Crystal; Space group; Case; Method; Result
intermetallic Ti3Mo2Tc2 (02-21) surface; R-3m; -; r²SCAN; electron work function 3.64 eV
lead tantalum oxide Pb3Ta4O13; R3m; -; r²SCAN; volume per atom 14.8 Å³ per atom
aluminum titanium oxide AlTi15O32; Cm; -; r²SCAN+U; volume per atom 11.4 Å³ per atom
ilmenite-type zinc metagermanate (0001) surface; -; -; r²SCAN; ionization energy 6.73 eV
BaBi3Na2O13Tc; P-3; -; DD-RSH-CAM with spin-orbit coupling; theoretical electronic band gap 4.00 eV
LiSb(PO4)2; C2/m; -; HSE06; theoretical electronic band gap 4.69 eV
GdLiN4Si2 (1 0 2) surface; I-4; -; r²SCAN; surface energy γ 1.93 J/m^2
manganese boride Mn3B; P4_2/n; -; r²SCAN; K_0 140 GPa
TlMo3Se3; P63/m; (21-30) surface; r²SCAN; surface energy γ 0.18 J/m^2
La2Ni2Zn; Immm; (112) surface, no spin; r²SCAN; electron work function 2.82 eV
AgPdF4; C2/m; -; r²SCAN; "shear modulus 12 GPa; E-modulus 33 GPa"
chromium titanium oxide CrTiO3; P-1; -; r²SCAN+U; K_0 214 GPa